Simulation summary

the gas-phase dissociative ionization e⁻ + MoCl2Br2 → MoCl2Br⁺ + Br + 2 e⁻ was studied in B2GP-PLYP-D3(BJ)//ωB97X-D3(BJ) (remark: not checked against measurements), where its reaction threshold energy from thermochemistry at 0 K equals 11.71 eV.
gas-phase negative ion formation via e⁻ + CrO$_{2}$Cl$_{2}$ → CrO$_{2}$Cl⁻ + Cl was studied in PBE0-D3(BJ)//ωB97X-D3(BJ) (remark: not checked against measurements; the double hybrid and the other functionals disagree), where its reaction threshold energy from thermochemistry at 0 K equals -0.60 eV.
Within B2GP-PLYP-D3(BJ)//ωB97X-D3(BJ), the gas-phase ion-pair formation e⁻ + GaF2I → GaFI⁺ + F⁻ + e⁻ (remark: not checked against measurements) is found to have a reaction threshold energy from thermochemistry at 0 K of 9.79 eV.
Within PBE0-D3(BJ)//ωB97X-D3(BJ), the gas-phase dissociative electron attachment e⁻ + GeMe2F2 → GeMeF2 + CH3⁻ (remark: not checked against measurements) is found to have a reaction threshold energy from thermochemistry at 0 K of 3.48 eV.
Within r²SCAN-D4//ωB97X-D3(BJ), dissociative electron attachment to gas-phase SnH$_{3}$(NH$_{2}$) producing SnH$_{3}$⁻ and NH$_{2}$ (remark: not checked against measurements) is found to have a reaction threshold energy from thermochemistry at 0 K of 1.06 eV.
Within ωB97M-V//ωB97X-D3(BJ), the gas-phase dissociative ionization e⁻ + SiH2(CO) → SiH(CO)⁺ + H + 2 e⁻ (remark: not checked against measurements) is found to have a reaction threshold energy from thermochemistry at 0 K of 10.92 eV.
the gas-phase ion-pair formation e⁻ + Co(NH2)(chd) → Co(NH2)⁻ + chd⁺ + e⁻ (chd: 1,3-cyclohexadiene) was studied in B2GP-PLYP-D3(BJ)//ωB97X-D3(BJ) (remark: not checked against measurements; a ground state's spin is unsure; spin-contaminated), where its reaction threshold energy from thermochemistry at 0 K equals 8.76 eV.
the gas-phase dissociative electron attachment e⁻ + InMe2(OSiH3) → InMe2⁻ + SiH3O was studied in r²SCAN-D4//ωB97X-D3(BJ) (remark: not checked against measurements), where its reaction threshold energy from thermochemistry at 0 K equals 2.92 eV.